With r²SCAN, we obtain for ordered In0.5Ga0.5As0.5Sb0.5(110) (P222_1, No. 17) (thickness t = 17.3 Å) a calculated smallest direct gap of 0.663 eV.
With TASK, we obtain for KRhSe2(10-10) (P-3m1, No. 164) (thickness t = 6.6 Å) an electron affinity of 3.6 eV.
Calculations on MgFeIr2 (P4/mmm, No. 123) with AM05 yield a density of states within about 0.4 eV of the Fermi level of 0.927 states/eV per atom and a largest spin moment on one atom of 2.022 μB.
With GGA-PBEsol, we obtain for a neutral Zn antisite on the Cu site (ZnCu) (site 3 of 3) in ZrCu9Zn2 (C2/m, No. 12) (36-atom supercell, elemental reference states) a defect formation energy of -0.3 eV.
With r2SCAN+D3(BJ), we obtain for a neutral Cu-on-Te antisite in YCu2Bi2Te2O4 (I4/mmm) (33-atom cell) a density of states within about 0.4 eV of the Fermi level of 0.164 states/eV per atom.
Calculations on TiVO3(110) (P2_1/m, No. 11) (thickness t = 9.8 Å) with r²SCAN (remark: doubtful) yield a density of states within about 0.2 eV of the Fermi level of 0.240 states/eV per atom, a spin polarisation near the Fermi level of 80.33 % and a largest spin moment on one atom of 1.879 μB.
With HSE, we obtain for MnFeGe (P31m) (remark: doubtful: this method may have relaxed the cell to another structure than the given one) a density of states within about 0.4 eV of the Fermi level of 0.360 states/eV per atom, a spin polarisation near the Fermi level of -8.33 % and a largest spin moment on one atom of 3.877 μB.
With HSE, we obtain for Sn substituting for Bi in La3CoBi (I4/mcm) (1 in 6) a substitution energy of 0.3 eV.
With SCAN+rVV10, we obtain for ScZrBi(001) (P4/nmm, No. 129) (thickness t = 7.9 Å) (remark: doubtful: it includes the strain energy of another functional's geometry) a surface energy of 0.9 J/m2.
Calculations on Ru substituting for Mo in scheelite-type CaMoO4 (I41/a) (1 in 4) with mBEEF (remark: doubtful: it includes the strain energy of another functional's geometry) yield a substitution energy of 5.6 eV.
With GGA-PBEsol, we obtain for the (100) surface of Ba2UCuO6 (I4/m) (11.4 Å film) a largest spin moment on one atom of 0.552 μB.
Calculations on YWO4 (Cmmm) with r²SCAN yield a volume of 13 Å³/atom.